Calculated properties

r2SCAN ΔSCF on r2SCAN+rVV10 geometries run on α-cristobalite SiO2(101) with 4.9 single silanols per nm², C atom (in C10H24N3W; bonded to N and 3 C; one of 2 alike) of the adsorbed product of the step O-H* + W(NtBu)2(NMe2)2 → O-W(NtBu)2(NMe2)* + HNMe2, coverage 0.61 per nm² (remark: its lab check passed, but had no case like this; the product may have lower forms) finished: C 1s XPS peak position on a binding-energy scale zeroed at the adsorbate-free surface's vacuum level and calibrated with one measured line = 291.16 eV
r2SCAN ΔSCF on r2SCAN+rVV10 geometries run on bare Ru(0001), C atom (in C6H14N; bonded to H, N and 2 C; one of 2 alike) of the adsorbed product of the step SiH3(NiPr2) → SiH3* + NiPr2*, coverage 0.99 per nm² (remark: its lab check passed, but had no case like this; the product may have lower forms) finished: carbon 1s electron binding energy below the Fermi level after calibration against a single experimental peak = 285.24 eV
r2SCAN ΔSCF on r2SCAN+rVV10 geometries run on HfO2(-111) (monoclinic, hydroxylated, 2.3 terminal OH nm⁻² + 2.3 bridging OH nm⁻²), C atom (bonded to O and 2 C, and to O of the surface) of intact adsorbed acetylacetone (enol), θ = 0.76 nm⁻² (remark: its lab check passed, but had no case like this; at best metastable, as a reacted form is lower; a bond of the surface opens) finished: C 1s XPS peak position on a binding-energy scale zeroed at the adsorbate-free surface's vacuum level and calibrated with one measured line = 292.81 eV